First-principles data

With PBE0-D3(BJ)//ωB97X-D3(BJ), we obtain for gaseous TaI (name: tantalum monoiodide) (remark: the singlet is spin-contaminated, so the true gap may differ much; a ground state's spin is unsure) an electronic energy of the singlet state with respect to the quintet state of 0.47 eV.

With ωB97M-V//ωB97X-D3(BJ), we obtain for gaseous IrClBr⁺ (quintet, cation of: bromochloroiridium) (remark: the singlet is spin-contaminated, so the true gap may differ much; a ground state's spin is unsure) an electronic energy of the singlet state with respect to the quintet state of 0.34 eV.

Calculations on gaseous W(CO)(N2) (name: carbonyl(dinitrogen)tungsten) with r²SCAN-D4//ωB97X-D3(BJ) (remark: the singlet is spin-contaminated, so the true gap may differ much; a ground state's spin is unsure) yield an electronic energy of the singlet state with respect to the quintet state of 0.40 eV.

Calculations on gaseous IrS⁺ (quintet, cation of: iridium monosulfide) with ωB97M-V//ωB97X-D3(BJ) (remark: the singlet is spin-contaminated, so the true gap may differ much) yield an electronic energy of the singlet state with respect to the quintet state of 0.45 eV.